Computed values

monoclinic ZrO2 in P21/c, Cl on O's site next to Sr on Zr's site, charge -1, on the O site with 3 Zr at 2.05 to 2.16 Å, atom: Sr with 6 O at 2.29 to 2.51 Å and 1 Cl at 2.75 Å, part of the defect / PBEsol ΔSCF on r2SCAN geometries (remark: such values missed their lab check, which had only other elements) / Sr 3d core-level shift with respect to Sr_Zr in the -2 charge state: 0.47 eV
rhombohedral lanthanum aluminate in R-3c, no. 167, Sr–Si complex (SrLa–SiAl), charge 0, atom: Sr with 12 O at 2.58 to 2.86 Å and 2 Al at 3.26 Å, part of the defect / r2SCAN ΔSCF (remark: such values missed their lab check, which had only other elements) / Sr 3d core-level shift with respect to Sr_La in the -1 charge state: 0.09 eV / Sr 3d initial-state CLS vs. Sr_La (q = -1): 0.08 eV / final-state relaxation contribution to the Sr 3d BE shift (reference: Sr on the La sublattice at charge -1): 0.01 eV
tetragonal strontium titanate, Ir replacing Ti (IrTi), charge -1, atom: Sr with 12 O at 2.67 to 2.86 Å and 1 Ir at 3.38 Å, 3.4 Å from the defect / HSE06 ΔSCF on r2SCAN geometries (remark: such values missed their lab check, which had only other elements) / Sr 3d core-level binding energy shift from the defect-free crystal: 0.10 eV
ordered Hf0.5Zr0.5O2 in Pc, no. 7, W–Sr complex (WHf–SrHf), polar orthorhombic phase, Hf and Zr in alternate (001) planes, charge 0, atom: Sr with 8 O at 2.26 to 3.07 Å, part of the defect / r2SCAN ΔSCF (remark: such values missed their lab check, which had only other elements) / Sr 3d core-level shift with respect to Sr_Hf in the -2 charge state: 0.41 eV / Sr 3d initial-state CLS vs. Sr_Hf (q = -2): 0.40 eV / final-state relaxation contribution to the Sr 3d BE shift (reference: Sr on the Hf sublattice at charge -2): 0.01 eV